rev-vdW-DF2 gives AlB5P6 (Pm) a mean first-shell distance ⟨R⟩ for the P site of 2.000 angstrom.